Calculated properties

* cubic La₃O₄ (I4̄3d): a learned potential, on a structure that the potential relaxed and DFT didn't volume after relaxation with a machine-learning interatomic potential instead of DFT 15.02 Å3/atom, formation energy from a machine-learning potential on its own relaxed structure without DFT relaxation -3.391 eV/atom, MLIP energy above competing phases (MLIP-relaxed structure, no DFT relaxation) 180 meV per atom
* rhombohedral O₆Sc₂Sr₃ (R3̄c): a learned potential, on a structure that the potential relaxed and DFT didn't volume after relaxation with a machine-learning interatomic potential instead of DFT 14.09 Å3/atom, formation energy from a machine-learning potential on its own relaxed structure without DFT relaxation -3.477 eV/atom, MLIP energy above competing phases (MLIP-relaxed structure, no DFT relaxation) 37 meV per atom
* hexagonal Al₃C₂CaN (P6₃/mmc): a learned potential, on a structure that the potential relaxed and DFT didn't volume after relaxation with a machine-learning interatomic potential instead of DFT 12.04 Å3/atom, formation energy from a machine-learning potential on its own relaxed structure without DFT relaxation -0.640 eV/atom, MLIP energy above competing phases (MLIP-relaxed structure, no DFT relaxation) 96 meV per atom
* hexagonal BMo₈NiSc₁₈ (P6̄m2): a learned potential, on a structure that the potential relaxed and DFT didn't volume after relaxation with a machine-learning interatomic potential instead of DFT 19.96 Å3/atom, formation energy from a machine-learning potential on its own relaxed structure without DFT relaxation -0.011 eV/atom, MLIP energy above competing phases (MLIP-relaxed structure, no DFT relaxation) 75 meV per atom